DFT results

According to PBEsol on rescaled r2SCAN geometries (VASP), the Na interstitial at an extrinsic (111) SF in cubic GaAs (space group F4̄3m) (charge state +1) (remark: not checked against measurements; uncertain by about 0.005 eV from the potential step across the fault) has an energy of segregation from the guest's lower-energy side of the polar fault to its preferred site within or next to the fault (negative when bound) of -0.419 eV.
At the PBEsol on r2SCAN geometries level, Co_Sc at the (111) APB in cubic Al₃Sc (space group Pm3̄m) (1/2[11̄0] translation across the fault plane) (remark: not checked against measurements; the reference site may not be converged; a lower structure may be missing; this method finds another magnetic state) shows a segregation energy at the site closest to the fault plane (negative = bound) of -0.554 eV.
At the RPBE on r2SCAN geometries level, P on Pt's site at the intrinsic stacking fault on (111) in Pt (space group Fm-3m) (remark: not checked against measurements; a lower structure may be missing; may be too low, as whole planes slid) shows a segregation energy at the site closest to the fault plane (negative = bound) of -0.740 eV.
According to PBEsol on r2SCAN geometries, Al on Ru's site at the coherent twin boundary on (111) in Ru (space group Fm-3m) (remark: not checked against measurements; the reference site may not be converged) has a segregation energy at the site closest to the fault plane (negative = bound) of 0.079 eV and an E_seg at the most stable site near the fault, negative for binding of -0.072 eV.
At the DFT (r2SCAN) level, platinum replacing iridium at the intrinsic stacking fault on the (111) plane in cubic Ir (space group Fm3̄m) (remark: not checked against measurements) shows a segregation energy at the site closest to the fault plane (negative = bound) of -0.039 eV.
According to rev-vdW-DF2, substitutional Sn on the Rh site 0.8 Å below the Si-terminated (011) surface of MnP-type RhSi (unit cell with b < a < c, Sn leaves the site during geometry optimization) (remark: this method missed its lab check on pure metals; reference state: a whole plane shifted sideways, so it may depend on the slab's size) has a solute segregation energy (zero at the corresponding site 3.3 Å deep, negative where this site is more stable) of -1.62 eV.
At the RPBE on r2SCAN geometries level, lanthanum replacing copper at the intrinsic stacking fault on the (111) plane in cubic Cu (space group Fm3̄m) (remark: not checked against measurements) shows a segregation energy at the site closest to the fault plane (negative = bound) of -0.109 eV.
According to rev-vdW-DF2, Br_Nb in NbSi₂(101̄2) (Si-terminated, site depth 0.7 Å) (Br moves off-site on relaxation) (remark: this method missed its lab check on pure metals; a host atom moved far off its site; reference state: a host atom moved far off its site) has a solute segregation energy (zero at the corresponding site 4.1 Å deep, negative where this site is more stable) of -4.79 eV.